First-principles data

Sr12Co10O27 [P1] | DFT-r2SCAN | Curie Weiss temperature -350 K
Ti3Pd4P4 [Pm] | DFT-r2SCAN | interband ε2 (3 eV) 15 | interband ε2 (5 eV) 6.9
C16H18N2O3 [P2_1] | r²SCAN+SOC | valence spin splitting 0.00 meV | conduction spin splitting 0.00 meV
Tm3Pt [Pnma] | DFT-r2SCAN | plasma frequency 1.96 eV | rms Fermi velocity 2.03 ×10⁵ m/s | resistivity times mean free path 29.0 ×10⁻¹⁶ Ω m² | lowest plasma frequency 1.88 eV | highest plasma frequency 2.02 eV | resistivity times mean free path along best axis 26.3 ×10⁻¹⁶ Ω m²
CaPb2PtO6 [Cmmm] | DFT-r2SCAN | colour CIELAB (L*) 53 | colour CIELAB (a*) 0.00 | colour CIELAB (b*) 3 | colour CIELAB (C*) 3
Y5Ni2Au [I4/mcm] | DFT-r2SCAN | electrons outside the atoms per formula unit 0.05
La3Pt4In2Ge2 [P-3m1] | DFT-r2SCAN | mean Bader basin volume (La) 21.0 Å³ | mean Bader basin volume (Pt) 27.4 Å³ | mean Bader basin volume (In) 21.2 Å³ | mean Bader basin volume (Ge) 20.2 Å³
NaCaVF6 [P4_2nm] | r²SCAN+U | formation energy -3.52 eV/atom
Tl3Hg2ZnF9 [P-3m1] | r²SCAN shifted to the HSE06 gap | onset of direct absorption at 1 per μm 4.93 eV | calculated onset above band gap 0.71 eV | onset of direct absorption at 10 per μm 5.41 eV | direct absorption at 589 nm 0.00 per μm | efficiency of an ideal solar cell 0.5 μm thick by direct absorption 0.0 %
KBe2GaCl6 [C2/c] | r²SCAN+rVV10 | calculated least direct gap 4.56 eV
LaIrPd [Imma] | DFT-r2SCAN | states at the Fermi level per eV per atom of its element (La 5d) 0.54 | states at the Fermi level per eV per atom of its element (La 4f) 0.072 | states at the Fermi level per eV per atom of its element (Ir 5d) 0.56 | states at the Fermi level per eV per atom of its element (Pd 4d) 0.29
K3CuCd2F9 [C2/m] | DFT-r2SCAN | formation energy -2.58 eV/atom